According to r2SCAN ΔSCF on r2SCAN+rVV10 geometries, a surface N atom (bonded to 5 Ti, and to Si of the adsorbate; level with the adsorbate-free surface's top heavy atom) beside intact adsorbed SiH2 on clean TiN(100) slab (coverage 0.86 per nm²) (remark: its lab check passed, but had no case like this) has a core-level N 1s binding energy (from the Fermi level, calibrated to one measured line) of 397.53 eV, a core-level N 1s binding-energy shift (relative to the substrate's own line) of 0.31 eV, an initial-state part of the N 1s shift (relative to the substrate's own line) of 0.16 eV and a final-state (screening) part of the N 1s shift (relative to the substrate's own line) of 0.15 eV. According to r2SCAN ΔSCF on r2SCAN+rVV10 geometries, a surface N atom (bonded to 2 H and Al, and to Mg of the adsorbate; donating an H bond to N; level with the adsorbate-free surface's top heavy atom) beside the adsorbed product of the step N-H* + MgCp2 → N-Mg(C5H5)* + CpH on AlN(10-10), with one NH2 on each top Al and one H on each top N (coverage 1.08 per nm²) (remark: its lab check passed, but had no case like this; the product may have lower forms) has a core-level N 1s binding energy (from the vacuum level of the adsorbate-free surface, calibrated to one measured line) of 402.42 eV, a core-level N 1s binding-energy shift (relative to the substrate's own line) of 1.55 eV, an initial-state part of the N 1s shift (relative to the substrate's own line) of 0.50 eV and a final-state (screening) part of the N 1s shift (relative to the substrate's own line) of 1.05 eV.